Formula; Space group; System; Theory; Remark; Mean density of states in a window of roughly ±0.4 eV centred on E_F [states/eV per atom]
trigonal Sb₂PCl; P3m1; at 1.5 gigapascals; LAK; doubtful; 0.311
orthorhombic TiNb₃O₈ (titanium niobium oxide); Immm; at 16 gigapascals; SCAN; -; 0.317